DFT results

At the DFT-PBEsol level, the Mo-Au-Ag compound MoAu2Ag (P4/mmm, tetragonal) shows a ρ × λ (directional average) of 9.261 10⁻¹⁶ Ω m², a bulk resistivity × MFP, basal plane of 7.795 10⁻¹⁶ Ω m², a product of resistivity and electron mean free path along the c direction of 14.84 10⁻¹⁶ Ω m², a Poisson's ratio (Hill) of 0.370, a speed of sound (longitudinal, polycrystalline) of 4.072 km s⁻¹ and a transverse acoustic velocity v_T in polycrystalline form of 1.847 km s⁻¹. At the DFT-PBEsol level, the Sc-Zr-Ru compound ScZrRu2 (P4/mmm, tetragonal) shows a ρ × λ (directional average) of 11.48 10⁻¹⁶ Ω m², a bulk resistivity × MFP, basal plane of 10.80 10⁻¹⁶ Ω m², a product of resistivity and electron mean free path along the c direction of 13.13 10⁻¹⁶ Ω m², a Poisson's ratio (Hill) of 0.301, a speed of sound (longitudinal, polycrystalline) of 5.796 km s⁻¹ and a transverse acoustic velocity v_T in polycrystalline form of 3.095 km s⁻¹. According to DFT-PBEsol, the Ta-Rh-Cu compound TaRh2Cu (P4/mmm, tetragonal) has a ρ × λ (directional average) of 29.63 10⁻¹⁶ Ω m², a bulk resistivity × MFP, basal plane of 28.05 10⁻¹⁶ Ω m², a product of resistivity and electron mean free path along the c direction of 33.37 10⁻¹⁶ Ω m², a Poisson's ratio (Hill) of 0.303, a speed of sound (longitudinal, polycrystalline) of 5.519 km s⁻¹ and a transverse acoustic velocity v_T in polycrystalline form of 2.934 km s⁻¹. According to DFT-PBEsol, ScPtPd2 (P4/mmm) has a ρ × λ (directional average) of 10.73 10⁻¹⁶ Ω m², a bulk resistivity × MFP, basal plane of 12.12 10⁻¹⁶ Ω m², a product of resistivity and electron mean free path along the c direction of 8.728 10⁻¹⁶ Ω m², a Poisson's ratio (Hill) of 0.306, a speed of sound (longitudinal, polycrystalline) of 4.940 km s⁻¹ and a transverse acoustic velocity v_T in polycrystalline form of 2.611 km s⁻¹.